DFT results

## tetragonal SrTiO3 [I4/mcm, No. 140], Au atom occupying a Ti lattice site, charge -2, spin 1/2, about C1 symmetry, nucleus: Ti with 6 O at 1.81 to 2.03 Å, 3.92 Å from the atom with the most spin
HSE06 results
remark: not checked against measurements; this charge is never the stable one; some of the distortion may be the host's own
e²qQ/h of ⁴⁷Ti: -20.1 MHz
asymmetry of the EFG tensor: 0.20

## rutile TiO2 [P4_2/mnm, No. 136], Tc atom occupying a Ti lattice site, charge -1, spin 1, about D2h symmetry, nucleus: Ti with 6 O at 1.93 to 1.99 Å, 3.58 Å from the atom with the most spin, mean of 4 alike
DD-PBE0 on HSE06 geometries results
remark: not checked against measurements
e²qQ/h of ⁴⁷Ti: -19.8 MHz

## monoclinic HfO2 [P2_1/c, No. 14], defect pair of a Ti atom occupying a Hf lattice site and a Sc atom occupying a Hf lattice site, charge 0, spin 1/2, about C1 symmetry, nucleus: Ti with 7 O at 1.82 to 2.36 Å, part of the defect, 4.23 Å from the atom with the most spin
r²SCAN on HSE06 geometries results
remark: not checked against measurements; a lower, rearranged state exists
e²qQ/h of ⁴⁷Ti: 18.1 MHz

## tetragonal HfSiO4 [I4_1/amd, No. 141], defect pair of a Ti atom occupying a Hf lattice site and a F atom occupying an O lattice site, charge 0, spin 1/2, about Cs symmetry, nucleus: Ti with 7 O at 2.01 to 2.33 Å, part of the defect and with the most spin
HSE06 results
remark: not checked against measurements; the sign means little, as η is near 1
e²qQ/h of ⁴⁷Ti: -38.3 MHz
asymmetry of the EFG tensor: 0.98

## 4H-SiC [P63mc], C on Si's site next to Ti on Si's site, 4H polytype, charge -1, spin 1/2, on the quasi-cubic site of Si and the quasi-cubic site of Si, about C1 symmetry, nucleus: Ti with 4 C at 2.05 to 2.10 Å, part of the defect and with the most spin
HSE06 results
remark: not checked against measurements
e²qQ/h of ⁴⁷Ti: 28.5 MHz
asymmetry of the EFG tensor: 0.53

## periclase (MgO), defect pair of an O vacancy and a Ti atom occupying a Mg lattice site, charge +1, spin 1/2, about C2v symmetry, nucleus: Ti with 5 O at 2.01 to 2.13 Å, part of the defect and with the most spin
PBEsol on HSE06 geometries results
remark: not checked against measurements
e²qQ/h of ⁴⁷Ti: 16.9 MHz